Calculated properties

## FeBiO4 in Cmmm, neutral Bi-on-Fe antisite, 24-atom cell
PBEsol+DMFT results
highest long-lived on-site d-electron moment in the paramagnetic (PM) phase: 4.644 Bohr magnetons
max. d-shell μ_inst: 4.681 Bohr magnetons

## TiSi2C3 in Imm2
PBEsol+DMFT results
highest long-lived on-site d-electron moment in the paramagnetic (PM) phase: 0.000 Bohr magnetons
max. d-shell μ_inst: 1.429 Bohr magnetons